DFT results

## 2H-molybdenum ditelluride (space group P6_3/mmc, #194), Ba on the Mo site
HSE06 hybrid DFT results
remark: this charge state isn't settled
distance from the Ba atom to its nearest neighbour, Te (charge -3): 3.08 Å
displacement of the Ba atom from the lattice site (charge -3): 0.03 Å